Calculated properties

We ran r2SCAN meta-GGA on Ti3SnO8 (Immm) (remark: doubtful: the cell and its end members may not have kept one structure) and found that its energy of mixing ΔE_mix (reference states: TiO2 and SnO2, both in space group P42/mnm) is 26.58 meV per atom.